formula & symmetry & method & formation energy [eV per atom] \\
\hline
hexagonal Sc5C3N & P6_3mc, #186 & PET-MAD-S 1.6 (machine-learned potential) & -0.85 \\